When the band of the rock of CH3 bonded to N (the 3rd highest in wavenumber of 3 such; 4 modes per cell) at the reacting site after the step O-H* + HfCp(NMe2)3 → O-Hf(C5H5)(NMe2)2* + HNMe2 on OH-terminated α-cristobalite SiO2(101) with 4.9 single Si-OH groups per nm² (cell area 1.6 nm²) is calculated with DFT-PBEsol (remark: not checked against measurements; the product may have lower forms; rough, from few k-points), the in-plane IR intensity per cell (x + y) is 15 km/mol.
We ran LC-ωPBE-D3(BJ)/SMD//B3LYP-D4 on Si-H bond oxidation by H2O2 together with HCl in water, with the Si(OSiH3)2(SiH3)-H cluster representing silicon's native oxide (3 additional explicit water molecules, 1 M preassociated etchant, single-step oxidation) (remark: this method missed its lab check) and found that its G_rel of the reactant complex (RC) at 25 °C, with the infinitely separated reactants set to zero is 34.9 kJ mol⁻¹, its G_TS − ΣG(isolated reactants) (25 °C, Si-O and H-O formed, Si-H and O-O cleaved, 2 H transferred) is 144.8 kJ mol⁻¹ and its G_rel of the product complex (25 °C, reference: infinitely separated reactants) is -444.2 kJ mol⁻¹.
When the aqueous cleavage of the Si-N bond of Si(NH2)2(OH)-NHSiH3 (a cluster model of silicon nitride) by acid hydrolysis with H3O⁺ (1 further explicit water, etchant at 1 mol/L, associative path) is calculated with B3LYP-D4/C-PCM (remark: this method missed its lab check; probably overstates the barrier, as another protonated group would leave first; with so few waters the barrier may be far off; ωB97M-V's Si-N barriers are far below those from measured etch rates), the G(top) − G(bottom) at 25 °C for the two points that set the ωB97M-V barrier is 89.3 kJ mol⁻¹.
We ran TASK on r2SCAN geometries on N-doped GaSb (F-43m, 5.5×10²⁰ cm⁻³, 3.12% of Sb sites substituted) (ordered neutral dopants, r2SCAN+rVV10 lattice parameters of the pristine host, spin-orbit coupling neglected) (remark: not checked against measurements) and found that its ΔE_VBM (doped minus undoped, host cores aligned) is -0.055 eV, its band-unfolding weight of the VBM state is 91 % and its projection of the VBM state onto N is 1.1 %.